Calculated properties

Q: What does mBEEF give for Sr2ZnCd3Al2Si2 (space group C2) (remark: doubtful: it includes the strain energy of another functional's geometry)?
A: The ΔEf is -0.3 eV per atom.